First-principles data

r2SCAN predicts that Np2Rh2In [#127] (remark: doubtful: it includes the strain energy of another functional's geometry) has a formation energy of -0.59 eV/atom.
PET-OMat-S (machine-learned potential) predicts that NaLi3Au4Br8 [#166] has a bulk modulus of 15 GPa.
PBEsol predicts that Hf3BSe3 [#11] has a volume of 19.3 Å³/atom.
PBEsol gives Ga replacing W in HfWSi [#62] (1 in 8) a density of states within about 0.4 eV of the Fermi level of 0.406 states/eV per atom.
PBEsol predicts that aluminum vanadate (AlVO4) [#12] has a formation energy of -2.71 eV/atom.
MS-B86bl gives RbNdO2 [R-3m] a largest spin moment on one atom of 2.688 μB.
r2SCAN predicts that a neutral Ti interstitial in Mg6TiO8 [Fm-3m] (30-atom cell, from the pure elements) (remark: doubtful) has a formation energy of 0.36 eV.
TM gives CaPtH4 [#71] a hole mass (harmonic mean over directions) of 0.803 m_e.
r2SCAN-L predicts that a neutral missing Ni atom in TiCo2NiSi5 [#156] (36-atom cell) has a density of states within about 0.4 eV of the Fermi level of 0.392 states/eV per atom.
PET-OMat-S (machine-learned potential) gives a neutral Ir-on-Ca antisite defect in Ca2Ir3ZnGa4 [#115] (30-atom cell, from the pure elements) a formation energy of 3.35 eV.
r2SCAN predicts that CdHg3S2Te2 [#38] has a formation energy of -0.28 eV/atom.
SevenNet-0 (machine-learned potential) gives Pt replacing Ni in Ni3In [#221] (1 in 24) a substitution energy of -0.46 eV.
SOGGA11 predicts that Ca substituting for Yb (9-fold site) in Yb5Ag3 [Fmmm] (1 in 20) has a density of states within about 0.4 eV of the Fermi level of 0.592 states/eV per atom.
HSE06 predicts that a neutral interstitial He atom in Cr2Ru [#227] (24-atom cell) has a density of states within about 0.4 eV of the Fermi level of 0.544 states/eV per atom.
HSE06 gives Mn2ZnGa9 [P1] (far pair) (remark: doubtful: it includes the strain energy of another functional's geometry) an interaction energy of the pair (negative for attraction) of 0.102 eV.
PBEsol gives Br substituting for B in MnB2 [P6/mmm] (1 in 16) a density of states within about 0.4 eV of the Fermi level of 0.451 states/eV per atom, a spin polarisation near the Fermi level of -10.43 %, a net spin moment of the cell of 2.632 μB and a largest spin moment on one atom of 2.727 μB.